Mg2Pt4B (Cmmm), at 3 GPa | WC | DOS near E_F (about ±0.2 eV) 0.296 states/eV per atom
ordered Sn0.5Si3.5C (Cm) | DFT (LDA) | DOS near E_F (about ±0.2 eV) 0.048 states/eV per atom
HfZr2Ag (P4/mmm), -1% biaxial strain in the (110) plane | DFT-PBEsol | DOS near E_F (about ±0.2 eV) 0.780 states/eV per atom | ⟨v_F⟩ 2.952 10⁵ m/s | ΔE vs. the undeformed cell 1.915 meV per atom | mean in-plane normal stress in the tension-positive convention -1.395 GPa
Zr2Co2Li (Immm), -2% uniaxial strain along [010] | MS2 (remark: doubtful: the average over energy may be far from the value at the Fermi level itself, and can even change the other way) | DOS near E_F (about ±0.2 eV) 0.787 states/eV per atom
TaRhNi4 (F-43m), +1% biaxial strain in the (111) plane | r²SCAN-L | DOS near E_F (about ±0.2 eV) 1.109 states/eV per atom
BaAgBr6 (C2/m) | OFR2 | DOS near E_F (about ±0.2 eV) 0.368 states/eV per atom
TiNbMoAl2 (P-1), -1% uniaxial strain along [001] | DFT-PBEsol | DOS near E_F (about ±0.2 eV) 0.763 states/eV per atom | ΔE vs. the undeformed cell 0.761 meV per atom | σ (uniaxial, tension positive) -1.453 GPa
La4RhAg3 (Pmm2), -0.75% biaxial strain in the (100) plane | r²SCAN+D3(BJ) | DOS near E_F (about ±0.2 eV) 0.821 states/eV per atom | ΔE vs. the undeformed cell 0.720 meV per atom | mean in-plane normal stress in the tension-positive convention -0.555 GPa